At the DFT (PBE) level, Ba$_3$HfS$_5$ (I4/mcm) shows a V/N of 29 Å³ per atom.
According to DFT (r2SCAN), iridium sesquisulfide (Pbcn) (no spin) has an E$_f$ of -0.5 eV per atom. In experiments on Ir2S3 (Pbcn), the formation enthalpy is -234 kJ/mol.
At the DFT (r2SCAN) level, GdAuCd (P$\bar{6}$2m) shows a rigidity modulus of 31 GPa and a modulus of elasticity in tension of 83 GPa.
At the r2SCAN+U+rVV10 level, CaMnO$_4$H$_3$ (P$\bar{1}$) shows a calculated direct gap E$_g$^dir of 2.76 eV.